When MgHf3N4 (P63/mmc) is calculated with r2SCAN, the crystal density is 11.22 g/cm3, the formation energy ΔEcp relative to the most competing phases is 19 meV per atom, the atomization energy per atom is 6.80 eV/atom and the N(EF) is 0.09 per eV per atom. We ran r2SCAN on Be₂SeS (P-4m2, No. 115) and found that its crystal density is 3.40 g/cm3, its formation energy ΔEcp relative to the most competing phases is 16 meV per atom and its atomization energy per atom is 4.33 eV/atom. We ran r2SCAN+rVV10 on Sr₂Hf₂(O₂)F₁₀ (C2/m, No. 12) and found that its crystal density is 6.00 g/cm3, its formation energy ΔEcp relative to the most competing phases is 89 meV per atom and its atomization energy per atom is 5.84 eV/atom. We ran r2SCAN on BaNi₂P₈ (Imm2, No. 44) and found that its crystal density is 3.85 g/cm3, its formation energy ΔEcp relative to the most competing phases is 167 meV per atom, its atomization energy per atom is 3.88 eV/atom and its N(EF) is 0.18 per eV per atom. We ran r2SCAN+rVV10 on HfOS (Pnma) and found that its crystal density is 7.84 g/cm3, its formation energy ΔEcp relative to the most competing phases is 120 meV per atom and its atomization energy per atom is 6.94 eV/atom. When rock-salt ScAs (Fm-3m) is calculated with r2SCAN, the crystal density is 4.84 g/cm3, the formation energy ΔEcp relative to the most competing phases is -409 meV per atom and the N(EF) is 0.11 per eV per atom. When LaBi₂ (Cmce, No. 64) is calculated with r2SCAN+rVV10, the crystal density is 9.35 g/cm3, the formation energy ΔEcp relative to the most competing phases is 10 meV per atom, the atomization energy per atom is 3.98 eV/atom and the N(EF) is 0.30 per eV per atom. We ran r2SCAN on Nb₃Mo₄ (R-3m, No. 166) and found that its crystal density is 9.49 g/cm3, its formation energy ΔEcp relative to the most competing phases is -1 meV per atom, its atomization energy per atom is 6.11 eV/atom and its N(EF) is 0.46 per eV per atom. When (SF₃)(BF₄) (P6₃mc, No. 186) is calculated with r2SCAN+rVV10, the crystal density is 2.11 g/cm3, the formation energy ΔEcp relative to the most competing phases is 20 meV per atom and the atomization energy per atom is 4.10 eV/atom. We ran r2SCAN on Pb2HfTiO6 (Pc) and found that its crystal density is 9.00 g/cm3, its formation energy ΔEcp relative to the most competing phases is 20 meV per atom and its atomization energy per atom is 6.02 eV/atom. We ran r2SCAN+D4 on AsP (R3m, No. 160) and found that its crystal density is 4.62 g/cm3, its formation energy ΔEcp relative to the most competing phases is 72 meV per atom and its N(EF) is 0.07 per eV per atom. When Cd₂SnP₂Se (I-4m2, No. 119) is calculated with r2SCAN, the crystal density is 5.05 g/cm3, the formation energy ΔEcp relative to the most competing phases is 23 meV per atom and the atomization energy per atom is 2.80 eV/atom.